DFT results

Q: What does r²SCAN+rVV10 give for Cd$_6$S$_3$SeTe$_2$ (P3m1, trigonal) (remark: doubtful: the gap is so narrow that the bands may be inverted)?
A: The m$_e$* is 0.10 m_e.

Q: What does r2SCAN give for Ga$_3$P$_2$As (P-4m2, tetragonal)?
A: The calculated band gap is 1.65 eV.

Task: estimate the PBEsol result for LaSc$_2$InN (P4/mmm, tetragonal).
Answer: K$_0$ 93 GPa

Task: estimate the LDA result for SiGe$_9$ (I-4m2, tetragonal) (-0.8% uniaxial strain along [110]).
Answer: elastic strain energy 0.466 meV atom⁻¹ and uniaxial stress (+ tensile, − compressive) -0.862 GPa